{"compound": "ordered CdSi0.5Ge0.5P0.5As1.5", "space_group": "P1, no. 1", "method": "hybrid DFT (HSE06)", "theoretical bandgap energy [eV]": 1.27}
{"compound": "iron boride (Fe3B)", "space_group": "Pnma, no. 62", "system": "(0 1 0)-oriented surface, 9.8-Å-thick slab", "method": "DFT (r2SCAN)", "magnetic moment [Bohr magnetons per atom]": 1.89}
{"compound": "Fe-Rh-Cu compound FeRhCu2", "space_group": "I-4m2, no. 119", "method": "hybrid DFT (HSE06)", "remark": "doubtful: it includes the strain energy of another functional's geometry", "formation energy per atom [eV/atom]": -0.12}
{"compound": "Mg-Cu-Zn compound MgCu3Zn2", "space_group": "P6_3/mmc, no. 194", "system": "(10-10)-oriented surface, 3.6-Å-thick slab", "method": "HSE03", "remark": "doubtful: it includes the strain energy of another functional's geometry", "specific surface energy [J/m²]": 1.23}